Computed values

[r²SCAN] Al4MnMgTe8 in No. 81: energy of formation = -0.65 eV per atom
[r²SCAN] AlGaCo in No. 62: shear modulus = 69 GPa, Young's modulus = 172 GPa
[r²SCAN+rVV10] Mo3S8 in No. 156: volume = 23.5 Å³ per atom
[r²SCAN] V3CuN2 in No. 187: largest atomic moment = 0.88 μB, magnetisation = 0.00 T, size of the spin polarisation at Fermi level = 0.00 %, lead of parallel spins over the best other order = -24 meV per magnetic atom
[r²SCAN+rVV10] Be2ZnMgSe4 in No. 82: shear modulus = 35 GPa, Young's modulus = 89 GPa
[r²SCAN] GaV3Si5(02-21) surface in No. 152: surface energy = 2.10 J/m²
[r²SCAN] PbNa2Cs2Si11As10P2 in No. 6: bulk modulus = 28 GPa
[r²SCAN] Hf6Sc4RbCsN12 in No. 10: energy above competing phases = 25 meV/atom, states at Fermi level = 0.13 per eV per atom